compound  space group  system  method  remark  result
AgAs₂Rb₅  R3̄m  -  r²SCAN+rVV10+SOC  -  hole effective mass (harmonic mean over directions) 1.211 m_e
Fe5CoPd2Pt2  Pmm2  -  HSE06  -  theoretical band gap Eg 0.0 eV
ordered AgTe₀.₅S₁.₅  Cc  Mn at the Ag position (site 1 of 2), site fraction 1/12  r²SCAN  -  net μ_spin per cell 4 Bohr magnetons; largest atomic spin magnetic moment 4.224 Bohr magnetons
PdSn(101̄0) surface  P6₃/mmc  10.6 Å thick film  HSE06  -  E_vac − EF 4.4 eV
ordered In₀.₇₅Al₀.₂₅P₀.₅As₀.₅  C2  -  HSE03  -  theoretical largest energy gap near the Fermi level 1.306 eV; theoretical HOMO-LUMO gap 1.306 eV
RhSi₃U₂  P6/mmm  -  PBEsol  -  a 8.163 Å; unit-cell edge length c 3.678 Å
CsYbS2  R-3m  -  HSE12s  4f levels left out  theoretical Eg (direct) 3.738 eV
Ba₆Ga₅N  R3̄c  -  r²SCAN-L  -  DOS near EF (about ±0.4 eV) 0.474 states/eV per atom
CoGePr(1 0 0) surface  P4/nmm  4.1 Å thick film  PBEsol  -  DOS near EF (about ±0.2 eV) 2.621 states/eV per atom; largest atomic spin magnetic moment 1.952 Bohr magnetons
CaIrY(1 1 0) surface  F4̄3m  7.1 Å thick film  vdW-DF-cx  doubtful: it includes the strain energy of another functional's geometry  γ_surf 1.2 J m⁻²
F₂H₂Sn  P2₁  Ga at the Sn position, site fraction 1/6  PBEsol  doubtful: it includes the strain energy of another functional's geometry  ΔE_sub 1.2 eV
ordered Ta₀.₅Nb₀.₅MoP₂  P3m1  neutral interstitial Nb, 48-atom cell, chemical potentials of the pure elements  PET-OMAD-S (machine-learned potential)  doubtful: a label or description may not fit the structure that was computed  formation enthalpy 5.4 eV
AgGaZn(112̄0) surface  P3m1  7.3 Å thick film  PET-OMat-S (machine-learned potential)  -  γ_surf 0.6 J m⁻²
Au₃In₂Pd  C2/m  -  PET-OMat-S (machine-learned potential)  -  volume per atom 19 Å^3/atom
Pt5NiGe3  Amm2  -  PBEsol  -  DOS near EF (about ±0.2 eV) 0.278 states/eV per atom; GH 44.61 GPa; Hill Young's modulus EH 124.6 GPa; Poisson's ratio (Voigt–Reuss–Hill average) 0.396; longitudinal sound velocity vl (polycrystalline) 4.058 km s⁻¹; transverse sound velocity vt of the polycrystalline aggregate 1.683 km s⁻¹
MgRh2  P63/mmc  -  PBEsol  -  theoretical band gap Eg 0.0 eV